We ran optB88-vdW//r²SCAN+rVV10 on MoO2Cl2 adsorbed on a full inhibitor layer of pivalic acid (bound by tBuCOOH + OH* → C5H9O2* + H2O; 2.8 per nm²) on a-SiO2 slab with 4.1 surface OH per nm² (1.45 nm² cell) (remark: not checked against measurements; one patch of a glass that a learned potential made; the slab has a lower form) and found that its molecular adsorption energy, E(surface + molecule) − E(surface) − E(molecule) is -0.73 eV.